{"compound": "uncharged aqueous species [Sn(C2H4NO2)2(OH)2]", "system": "octahedral, singlet, ligand bound by 2 amine N and 2 carboxyl O; ligand, in any protonation state: glycinate", "method": "B3LYP-D4/C-PCM with 12 explicit outer waters", "average Sn–O(carboxyl) bond length [Å]": 2.157, "average distance from tin to the coordinated amino nitrogen [Å]": 2.197, "mean tin–oxygen distance for coordinated OH⁻ [Å]": 2.026, "number of hydrogen bonds accepted from the solute by outer-shell water molecules": 5, "number of hydrogen bonds accepted from outer-sphere water molecules": 6}